* CuRh6Nb5 (space group Immm, #71): r2SCAN lightness (L*) 82, color coordinate a* 1, CIELAB b* (+ yellow, − blue) 0.00, C*_ab 1
* Fe3NiSr4O12 (space group Im-3m, #229): r²SCAN+U bulk modulus K 147 GPa